Simulation summary

formula & space group & case & functional & remark & result \\
\hline
beta-trisilicon tetranitride & P6$_3$/m & H interstitial defect neighboring Ti on the Si site, μ$_{tot}$(q = 0) = 1 μB, μ$_{tot}$(q = -1) = 0 μB, q = 0 in a metastable atomic configuration & HISS & a lower electronic state was found; one vibration describes it poorly; such values missed their lab check & Huang Rhys factor (charge 0, from the geometry of charge -1) 16; effective phonon energy (charge 0, along the 0/-1 configuration coordinate) 159 meV; Huang Rhys factor (charge -1, from the geometry of charge 0) 50; effective phonon energy (charge -1, along the 0/-1 configuration coordinate) 76 meV \\
aqueous oxidation of the Si-P bond of Si(OH)3-PH2 (a cluster model of phosphorus-doped silicon) by H2O2 & - & stepwise oxidative pathway, 1 M etchant, 3 added explicit waters & PBE0-D3(BJ)/SMD//B3LYP-D4 & this method missed its lab check; a lower path may exist & Gibbs energy barrier at 25 °C (largest rise from the reactants or any minimum reached first) 94.5 kJ/mol; log10 of the Eyring rate per bond in s⁻¹ (25 °C, 1 mol/L of etchant) -3.8 \\
bixbyite yttrium sesquioxide & - & Si on the Y site neighboring Ge on the Y site, charge +2, C1 symmetry, local vibrational mode: the highest of 4 found about its light atoms, mainly a stretch of O-Si & r2SCAN & its lab check passed, but had no case like this & isotope shift of the harmonic wavenumber (³⁰Si in place of ²⁸Si at the defect's Si) -8.5 cm-1; isotope shift of the harmonic wavenumber (¹⁸O in place of ¹⁶O at an O 1.66 Å from the defect's Si) -27.1 cm-1 \\
O interstitial in an Ru(0001)/amorphous HfO$_2$/Ru(0001) stack & - & interface 1, 3.0 Å from the electrode's surface plane, 10.5×10¹³ /cm² & r2SCAN & one site in one model; includes another atom's leaving its site & number of Bader electrons that the electrode gains from the defect -0.92; Bader charge of the O atom -1.24 e; length of the O atom's shortest bond, to Hf 1.920 Å \\
Ti$_3$AlC–monoclinic HfO$_2$–Ti$_3$AlC junction with all three layers (001)-oriented & - & C atom (bonded to 5 Ti at 2.00 to 2.17 Å; 2.1 Å from the defect's centre; 2.0 Å into the electrode from the electrode's outer plane) at a Ti vacancy (4.1 Å into the electrode from the electrode's outer plane) in a stack & r2SCAN ΔSCF & atoms' shifts narrowly missed their lab check; one small model of the interface; the stack's own moments are left out & core-level C 1s binding energy (from the Fermi level, calibrated to one measured line) 281.61 eV; core-level C 1s binding-energy shift (relative to the mean line inside the electrode without the defect) -0.37 eV \\
H2O adsorbed on Si/Ti-terminated Ti5Si3(0001) & - & - & detailed balance with unit sticking on RPBE//rev-vdW-DF2 & the same calculation in rev-vdW-DF2 missed its lab check on binding energies; the program warned about an electronic state & log10 of the desorption rate constant in s⁻¹ (200 °C) 10.4; log10 of the desorption rate constant in s⁻¹ (300 °C) 11.2; log10 of the desorption rate constant in s⁻¹ (400 °C) 11.7 \\
an extra N atom in amorphous Ru70Ta30 & - & in one cell, at the most stable site, with nearby atoms Ta 2.05, Ta 2.09, Ru 2.10, Ta 2.13, Ru 2.14 Å away, without zero-point energy & PBEsol on rescaled r2SCAN geometries & not checked against measurements; a learned potential made the glass & solution energy at the most stable site (per atom, from N2 gas) -1.32 eV \\
MgZn$_7$Se$_8$ & F-43m & Ga on the Zn site, ordered alloy, 24g site, 4 Se neighbours at a mean 2.46 Å & HSE06 + a hydrogenic model with r2SCAN's band mass & the host's gap may be too narrow; this method missed its lab check & transition level above valence band (+1/0) 2.47 eV; transition level below conduction band (+1/0) 0.02 eV \\
tungsten hemicarbide (W$_2$C) & P-31m & Y diffusion via vacancies, substitutional on the W site, paired with a W vacancy, chemical potentials limited by the elemental phases or spontaneous vacancy formation, competing compounds neglected & r2SCAN & this method missed its lab check; diffusion in real samples may be far faster & activation energy of diffusion with equilibrium vacancies (W-rich) 4.26 eV; activation energy of diffusion with equilibrium vacancies (C-rich) 4.22 eV \\
amorphous In-Ga-O with In:Ga = 1:2 & - & O atom (neighbours Ga at 1.88 Å (which has 5 O), In at 2.06 Å (6 O), In at 2.17 Å (6 O); 3.12 Å from the defect) at an O vacancy (charge 0; the missing O was bonded to 3 Ga; nearest metals Ga at 1.5 Å, Ga at 1.5 Å, Ga at 2.4 Å, Ga at 3.0 Å and Ga at 3.0 Å), broadening width 1 eV, energies corrected to reproduce the experimental peak in ZnO & LAK with a full core hole on r2SCAN geometries & such values missed their lab check; a learned potential made the glass & peak energy of the O K-edge absorption (5th of 5 peaks) 546.1 eV \\
substitutional W on Al sites at the Σ3 (111)[1-10] STGB in CsCl-structured NiAl & - & areal solute density 3.52 atoms/nm² & LAK + Landauer transport & the same calculation in r2SCAN missed its lab check on pure metals' clean boundaries; may not be converged & specific resistance added to the clean boundary's 0.587 fΩ m²; specific resistance 1.30 fΩ m²; mean electron reflection probability 58.5 %; Landauer conductance per area 0.4480 ×10¹⁵ S/m² \\
SiH$_3$SiH$_2$SiH$_2$ on Si-terminated tetragonal MoSi$_2$(112) with 14.5 preadsorbed F atoms per nm² & - & simulation cell of 1.24 nm² in the surface plane & optB88-vdW//rev-vdW-DF2 & the same calculation in rev-vdW-DF2 missed its lab check on clean surfaces; the surface itself rearranges; the layer rearranges into a higher form than its reference, and a lower one may exist; the layer has a lower arrangement that the search missed; may include a further rebuilding of the surface & formation energy (against SiH4(g) and H2(g)) -0.12 eV; change in adsorption energy from the clean surface (positive if weaker) 0.94 eV \\
gas-phase dissociative ionization e⁻ + Mo(CO)5(py) → Mo(CO)4(py) + CO⁺ + 2 e⁻ & - & py: pyridine & B2GP-PLYP-D3(BJ)//ωB97X-D3(BJ) & not checked against measurements & thermochemical threshold energy at 0 K 15.66 eV \\
HfS2 (P-3m1) with N on 2.08% of the S sites (6.2×10²⁰ cm⁻³) & - & bulk layered crystal, periodic array of neutral dopants, at the undoped r2SCAN+rVV10 lattice, no spin-orbit coupling & LAK on r2SCAN+rVV10 geometries & not checked against measurements & calculated band gap of the undoped host 1.619 eV \\
Ge(100)-(2×1) saturated with coadsorbed OH and H (one of each per dimer, OH in a same-side arrangement along the row) & - & etch step (*Ge)2(*GeH)Ge(OH) + HCl(g) → (*Ge)2(*GeH)GeCl + H2O(g) (HCl replacing OH), Ge with initial-state bonds to O at 1.80 Å and to Ge at 2.44, 2.45 and 2.52 Å, 1.80 Å bond cleaving, in a 1.28 nm² cell & HSE06-D3(BJ)//r2SCAN+rVV10 with a ωB97M-V cluster correction & r2SCAN+rVV10 missed its lab check on barriers; a higher saddle may lie on the way; a proton is already shared or passed in the adsorbed state; the saddle covers only a later part of the step & activation barrier (from the adsorbed state) 0.18 eV \\
ZB gallium monoarsenide & - & missing As atom neighboring N on the As site, total spin moment of 0 μB in the +3 charge state and 1 μB in the +2 charge state & r2SCAN + one-dimensional multiphonon theory with HSE06 coupling & one charge is never the lowest (negative U); one charge would lose its carrier to a band; depends on where the coupling is taken; such values missed their lab check badly, and real capture can be far faster & direct multiphonon capture cross-section at 300 K (hole capture at charge +2) 8.4e-20 cm² \\